First-principles data

According to harmonic transition-state theory on RPBE//rev-vdW-DF2, the bond scission of adsorbed CHC that gives C2* and H* on molybdenum (111) has a log10 of the forward rate constant in s⁻¹ at 200 °C of 9.3, a log10 of the forward rate constant in s⁻¹ at 300 °C of 10.0, a log10 of the forward rate constant in s⁻¹ at 400 °C of 10.5 and a log10 kb (s⁻¹ per site, unit coverages) at 300 °C of 6.1.
According to harmonic transition-state theory on optB88-vdW//rev-vdW-DF2, the reaction Ru(Me-amd)(CO)2* → Ru(CO)2* + Me-amd* on Ru(10-11) (Me-amd: N,N'-dimethylacetamidinate) (remark: the same calculation in rev-vdW-DF2 missed its lab check on barriers) has a log10 of the forward rate constant in s⁻¹ at 200 °C of 7.2, a log10 of the forward rate constant in s⁻¹ at 300 °C of 8.2, a log10 of the forward rate constant in s⁻¹ at 400 °C of 8.9 and a log10 kb (s⁻¹ per site, unit coverages) at 300 °C of 5.3.